Task: estimate the RPBE result for C2H2 adsorbed on Ru(0001) precovered with 1 ML H in fcc hollows (molecular adsorption, coverage 0.99 nm⁻²) (remark: at best metastable, as a reacted form is lower in r2SCAN+rVV10; a bond of the surface opens).
Answer: shortest interfacial C-Ru bond, adsorbate C to substrate Ru 2.07 angstrom